Crystal & Symmetry & Functional & Remark & Result \\
\hline
Ag$_{2}$ZrP$_{2}$ & P$\bar{3}$m1 & PET-OMat-S (machine-learned potential) & - & elastic constant C$_{44}$ 52.77 GPa; Voigt-Reuss-Hill Poisson ratio ν$_{VRH}$ 0.310; polycrystalline longitudinal elastic wave velocity v$_{l}$ 4.923 km/s; isotropic aggregate V$_{S}$ 2.582 km/s; θ$_{D}$ from the mean sound velocity 324.7 K \\
LiAgGa$_{2}$Se$_{4}$ & I$\bar{4}$2m & PET-OMAD-S+D3(BJ) (machine-learned potential) & - & elastic constant C$_{44}$ 16.62 GPa; Voigt-Reuss-Hill Poisson ratio ν$_{VRH}$ 0.356; polycrystalline longitudinal elastic wave velocity v$_{l}$ 3.740 km/s; isotropic aggregate V$_{S}$ 1.770 km/s; θ$_{D}$ from the mean sound velocity 209.8 K \\
Y$_{2}$ScInN$_{4}$ & P4/mmm & DFT (LDA) & - & elastic constant C$_{44}$ 129.2 GPa; Voigt-Reuss-Hill Poisson ratio ν$_{VRH}$ 0.221; polycrystalline longitudinal elastic wave velocity v$_{l}$ 7.650 km/s; isotropic aggregate V$_{S}$ 4.576 km/s; θ$_{D}$ from the mean sound velocity 641.0 K \\
InGa2Al2P5 & R3m & PET-OMat-S (machine-learned potential) & - & elastic constant C$_{44}$ 38.73 GPa; Voigt-Reuss-Hill Poisson ratio ν$_{VRH}$ 0.254; empirically estimated Vickers hardness 6.578 GPa; polycrystalline longitudinal elastic wave velocity v$_{l}$ 6.138 km/s; isotropic aggregate V$_{S}$ 3.524 km/s; θ$_{D}$ from the mean sound velocity 416.4 K \\
YFClI & R3m & SevenNet-l3i5+D3(BJ) (machine-learned potential) & - & elastic constant C$_{44}$ 4.00 GPa; Voigt-Reuss-Hill Poisson ratio ν$_{VRH}$ 0.299 \\
chalcopyrite CuBS$_{2}$ & - & DFT-PBEsol & - & elastic constant C$_{44}$ 84.31 GPa; Voigt-Reuss-Hill Poisson ratio ν$_{VRH}$ 0.276; polycrystalline longitudinal elastic wave velocity v$_{l}$ 7.218 km/s; isotropic aggregate V$_{S}$ 4.018 km/s; θ$_{D}$ from the mean sound velocity 555.6 K \\
BaTiN2 & P4/nmm, tetragonal & PET-OMat-S (machine-learned potential) & - & elastic constant C$_{44}$ 27.72 GPa; Voigt-Reuss-Hill Poisson ratio ν$_{VRH}$ 0.327; polycrystalline longitudinal elastic wave velocity v$_{l}$ 5.181 km/s; isotropic aggregate V$_{S}$ 2.625 km/s; θ$_{D}$ from the mean sound velocity 345.1 K \\
Sr$_{2}$RhAl & R3m & PET-OMat-S (machine-learned potential) & - & elastic constant C$_{44}$ 6.19 GPa; Voigt-Reuss-Hill Poisson ratio ν$_{VRH}$ 0.333; polycrystalline longitudinal elastic wave velocity v$_{l}$ 3.468 km/s; isotropic aggregate V$_{S}$ 1.734 km/s; θ$_{D}$ from the mean sound velocity 179.6 K \\
Ta$_{2}$W$_{4}$Ti & R$\bar{3}$m & PET-OMat-S (machine-learned potential) & - & elastic constant C$_{44}$ 69.11 GPa; Voigt-Reuss-Hill Poisson ratio ν$_{VRH}$ 0.371; polycrystalline longitudinal elastic wave velocity v$_{l}$ 4.399 km/s; isotropic aggregate V$_{S}$ 1.993 km/s; θ$_{D}$ from the mean sound velocity 261.8 K \\
HfPtAu$_{2}$ & P4/mmm & vdW-DF2 & doubtful: it relaxed to a cell whose proportions differ from the given one's by over 8% & elastic constant C$_{44}$ 9.98 GPa \\
SrSn$_{2}$Ge$_{2}$ & P$\bar{3}$m1 & PET-OMat-S (machine-learned potential) & - & elastic constant C$_{44}$ 27.61 GPa; Voigt-Reuss-Hill Poisson ratio ν$_{VRH}$ 0.306; polycrystalline longitudinal elastic wave velocity v$_{l}$ 3.429 km/s; isotropic aggregate V$_{S}$ 1.812 km/s; θ$_{D}$ from the mean sound velocity 197.4 K \\
Sc$_{2}$RuAl & Fm$\bar{3}$m & DFT-PBEsol & - & elastic constant C$_{44}$ 54.75 GPa; Voigt-Reuss-Hill Poisson ratio ν$_{VRH}$ 0.342; polycrystalline longitudinal elastic wave velocity v$_{l}$ 5.809 km/s; isotropic aggregate V$_{S}$ 2.845 km/s; θ$_{D}$ from the mean sound velocity 367.8 K \\
ZrHgS2 & R-3m & DFT-PBEsol & - & elastic constant C$_{44}$ 5.09 GPa; Voigt-Reuss-Hill Poisson ratio ν$_{VRH}$ 0.228 \\
Zr4RuAlN2 & P-6m2 & PET-MAD-S 1.6 (machine-learned potential) & - & elastic constant C$_{44}$ 78.41 GPa; Voigt-Reuss-Hill Poisson ratio ν$_{VRH}$ 0.259; polycrystalline longitudinal elastic wave velocity v$_{l}$ 6.399 km/s; isotropic aggregate V$_{S}$ 3.651 km/s; θ$_{D}$ from the mean sound velocity 481.5 K \\
CdZr$_{2}$N & R3m & PET-OMat-S (machine-learned potential) & - & elastic constant C$_{44}$ 38.58 GPa; Voigt-Reuss-Hill Poisson ratio ν$_{VRH}$ 0.289; polycrystalline longitudinal elastic wave velocity v$_{l}$ 4.963 km/s; isotropic aggregate V$_{S}$ 2.702 km/s; θ$_{D}$ from the mean sound velocity 343.7 K \\
CdTl$_{4}$Sb$_{4}$S & R3m & DFT-PBEsol & - & elastic constant C$_{44}$ 12.94 GPa; Voigt-Reuss-Hill Poisson ratio ν$_{VRH}$ 0.335; polycrystalline longitudinal elastic wave velocity v$_{l}$ 2.854 km/s; isotropic aggregate V$_{S}$ 1.423 km/s; θ$_{D}$ from the mean sound velocity 146.2 K \\
LaPd4In2 & I4/mmm & PET-MAD-S 1.6 (machine-learned potential) & - & elastic constant C$_{44}$ 28.52 GPa; Voigt-Reuss-Hill Poisson ratio ν$_{VRH}$ 0.361; polycrystalline longitudinal elastic wave velocity v$_{l}$ 3.918 km/s; isotropic aggregate V$_{S}$ 1.828 km/s; θ$_{D}$ from the mean sound velocity 228.8 K \\
RbHgBiF6 & P312 & PET-MAD-S 1.6 (machine-learned potential) & - & elastic constant C$_{44}$ 8.83 GPa; Voigt-Reuss-Hill Poisson ratio ν$_{VRH}$ 0.375; polycrystalline longitudinal elastic wave velocity v$_{l}$ 2.467 km/s; isotropic aggregate V$_{S}$ 1.104 km/s; θ$_{D}$ from the mean sound velocity 133.8 K \\
Cu$_{3}$InSnSe$_{2}$ & R$\bar{3}$m & PET-OMat-S (machine-learned potential) & - & elastic constant C$_{44}$ 14.91 GPa; Voigt-Reuss-Hill Poisson ratio ν$_{VRH}$ 0.336; polycrystalline longitudinal elastic wave velocity v$_{l}$ 3.116 km/s; isotropic aggregate V$_{S}$ 1.548 km/s; θ$_{D}$ from the mean sound velocity 191.8 K \\
Mg$_{2}$CdZnTe$_{4}$ & P$\bar{4}$m2 & PET-OMat-S+D3(BJ) (machine-learned potential) & - & elastic constant C$_{44}$ 18.23 GPa; Voigt-Reuss-Hill Poisson ratio ν$_{VRH}$ 0.347; polycrystalline longitudinal elastic wave velocity v$_{l}$ 3.477 km/s; isotropic aggregate V$_{S}$ 1.684 km/s; θ$_{D}$ from the mean sound velocity 177.1 K \\
ZrAuZn$_{2}$ & Fm$\bar{3}$m & DFT-PBEsol & - & elastic constant C$_{44}$ 54.32 GPa; direction-averaged Drude plasma frequency 4.505 eV; ρ$_{0λ}$ averaged over transport directions 12.59 10⁻¹⁶ Ω m²; Voigt-Reuss-Hill Poisson ratio ν$_{VRH}$ 0.360; polycrystalline longitudinal elastic wave velocity v$_{l}$ 4.213 km/s; isotropic aggregate V$_{S}$ 1.970 km/s \\
Al4PAs2Sb & I-4 & PET-OMAD-S (machine-learned potential) & - & elastic constant C$_{44}$ 46.57 GPa; Voigt-Reuss-Hill Poisson ratio ν$_{VRH}$ 0.271; empirically estimated Vickers hardness 5.382 GPa; polycrystalline longitudinal elastic wave velocity v$_{l}$ 5.606 km/s; isotropic aggregate V$_{S}$ 3.144 km/s; θ$_{D}$ from the mean sound velocity 363.0 K \\
HgSnSe & P3m1 & DFT-PBEsol & - & elastic constant C$_{44}$ 18.78 GPa; Voigt-Reuss-Hill Poisson ratio ν$_{VRH}$ 0.309; polycrystalline longitudinal elastic wave velocity v$_{l}$ 2.336 km/s; isotropic aggregate V$_{S}$ 1.229 km/s; θ$_{D}$ from the mean sound velocity 137.5 K \\
PtPd$_{2}$Cd & P4/mmm & PET-OMAD-S (machine-learned potential) & - & elastic constant C$_{44}$ 88.37 GPa; Voigt-Reuss-Hill Poisson ratio ν$_{VRH}$ 0.371; polycrystalline longitudinal elastic wave velocity v$_{l}$ 4.144 km/s; isotropic aggregate V$_{S}$ 1.874 km/s; θ$_{D}$ from the mean sound velocity 252.2 K \\